DFT results

amorphous InGaZnO4 (cooled at 3 K/ps), O atom (bonded to 1 In and 2 Ga; 3.60 Å from the defect) at an O vacancy (charge +2; the missing O was bonded to 2 Ga and 2 Zn; nearest metals Ga at 2.1 Å, Zn at 2.2 Å, Zn at 2.3 Å, Ga at 2.3 Å and In at 3.4 Å) by DFT (r2SCAN) (remark: such values missed their lab check; a learned potential made the glass) -> ¹⁷O QCC (C_Q) 5.14 MHz, quadrupolar asymmetry 0.13